DFT results

crystal, symmetry, functional, ΔH_f [eV atom⁻¹]
tetragonal Mo1 Nb2 Ni1, "P4/mmm, #123", r2SCAN, -0.09